First-principles data

| Crystal | Case | Functional | Remark | Binding energy E$_b$ referenced to an isolated S atom, positive for a bound state, with the defect charge unchanged at 0 [eV] |
|---|---|---|---|---|
| S-decorated O vacancy near the interface of amorphous SiO$_2$ on amorphous InGaZnO$_4$ (interface model 2) | a-InGaZnO$_4$ side of interface 2, d = 1.3 Å | r²SCAN | one site in one model; not checked against measurements | 4.26 |